Compound; Space group; Method; Result
PrBi3Se6; P21/m; r2SCAN+rVV10, harmonic; "minimum r2SCAN phonon frequency at cell-doubling zone-boundary points (negative if imaginary) 14 cm^-1; r2SCAN wavenumber of the highest optical mode at Γ excluding the non-analytical term 193 cm^-1; lowest optical phonon frequency ω_opt(Γ) in r2SCAN (< 0 if imaginary) 26 cm^-1; mean vibrational frequency from the r²SCAN functional 109 cm^-1; r2SCAN zero-point vibrational energy 20.2 meV per atom; first phonon bandgap edge ratio f_upper/f_lower from vdW-corrected r2SCAN (1 when no gap exists) 1"
Na3HgF7; Cm; r2SCAN, harmonic; "minimum r2SCAN phonon frequency at cell-doubling zone-boundary points (negative if imaginary) 46 cm^-1; upper edge divided by lower edge of the lowest-frequency gap in the r2SCAN phonon spectrum (set to 1 without a gap) 1.07; volumetric heat capacity at 298 K in the harmonic approximation (r2SCAN) 2.671 MJ/(m³·K)"
Ag2GeTe3; Imm2; r2SCAN+rVV10, harmonic; "minimum r2SCAN phonon frequency at cell-doubling zone-boundary points (negative if imaginary) 16 cm^-1; r2SCAN wavenumber of the highest optical mode at Γ excluding the non-analytical term 230 cm^-1; lowest optical phonon frequency ω_opt(Γ) in r2SCAN (< 0 if imaginary) 20 cm^-1; mean vibrational frequency from the r²SCAN functional 107 cm^-1; r2SCAN zero-point vibrational energy 19.9 meV per atom; upper edge divided by lower edge of the lowest-frequency gap in the r2SCAN phonon spectrum (set to 1 without a gap) 1.1"
Zn5TeSe4; I-4m2; r2SCAN+rVV10, harmonic; "minimum r2SCAN phonon frequency at cell-doubling zone-boundary points (negative if imaginary) 29 cm^-1; r2SCAN wavenumber of the highest optical mode at Γ excluding the non-analytical term 238 cm^-1; lowest optical phonon frequency ω_opt(Γ) in r2SCAN (< 0 if imaginary) 47 cm^-1; mean vibrational frequency from the r²SCAN functional 150 cm^-1; r2SCAN zero-point vibrational energy 27.9 meV per atom; upper edge divided by lower edge of the lowest-frequency gap in the r2SCAN phonon spectrum (set to 1 without a gap) 1"
BaSnSb2; I4/mcm; r2SCAN+rVV10, harmonic; "minimum r2SCAN phonon frequency at cell-doubling zone-boundary points (negative if imaginary) 28 cm^-1; r2SCAN wavenumber of the highest optical mode at Γ excluding the non-analytical term 177 cm^-1; lowest optical phonon frequency ω_opt(Γ) in r2SCAN (< 0 if imaginary) 34 cm^-1; mean vibrational frequency from the r²SCAN functional 98 cm^-1; r2SCAN zero-point vibrational energy 18.2 meV per atom; upper edge divided by lower edge of the lowest-frequency gap in the r2SCAN phonon spectrum (set to 1 without a gap) 1.14"
Pd4SbAs; Cmc21; r2SCAN+rVV10, harmonic; "minimum r2SCAN phonon frequency at cell-doubling zone-boundary points (negative if imaginary) 22 cm^-1; r2SCAN wavenumber of the highest optical mode at Γ excluding the non-analytical term 231 cm^-1; lowest optical phonon frequency ω_opt(Γ) in r2SCAN (< 0 if imaginary) 54 cm^-1; mean vibrational frequency from the r²SCAN functional 129 cm^-1; r2SCAN zero-point vibrational energy 24.0 meV per atom; upper edge divided by lower edge of the lowest-frequency gap in the r2SCAN phonon spectrum (set to 1 without a gap) 1"
La5Sb4Te; Immm; r2SCAN+rVV10, harmonic; "minimum r2SCAN phonon frequency at cell-doubling zone-boundary points (negative if imaginary) 25 cm^-1; r2SCAN wavenumber of the highest optical mode at Γ excluding the non-analytical term 141 cm^-1; lowest optical phonon frequency ω_opt(Γ) in r2SCAN (< 0 if imaginary) 46 cm^-1; mean vibrational frequency from the r²SCAN functional 105 cm^-1; r2SCAN zero-point vibrational energy 19.5 meV per atom; upper edge divided by lower edge of the lowest-frequency gap in the r2SCAN phonon spectrum (set to 1 without a gap) 1"
ilmenite-type CuVO3; R-3; r2SCAN+rVV10, harmonic; "minimum r2SCAN phonon frequency at cell-doubling zone-boundary points (negative if imaginary) 58 cm^-1; r2SCAN wavenumber of the highest optical mode at Γ excluding the non-analytical term 712 cm^-1; lowest optical phonon frequency ω_opt(Γ) in r2SCAN (< 0 if imaginary) 128 cm^-1; mean vibrational frequency from the r²SCAN functional 358 cm^-1; r2SCAN zero-point vibrational energy 66.5 meV per atom; upper edge divided by lower edge of the lowest-frequency gap in the r2SCAN phonon spectrum (set to 1 without a gap) 1.04"